With GGA-PBEsol, we obtain for hexagonal BeKSb (space group P-6m2) a θ<sub>D</sub> from elastic constants of 287.5 K. Calculations on In2GaN3 (space group Pm) with GGA-PBEsol yield a θ<sub>D</sub> from elastic constants of 425.9 K. With MEAM (force field), we obtain for monoclinic CoFe<sub>8</sub>Ni<sub>3</sub> (space group C2/m) a θ<sub>D</sub> from elastic constants of 395.6 K. Calculations on tetragonal ordered MgTe<sub>0.5</sub>Se<sub>0.5</sub> (space group P4/nmm) (2:2 superlattice) with GGA-PBEsol yield a θ<sub>D</sub> from elastic constants of 326.3 K.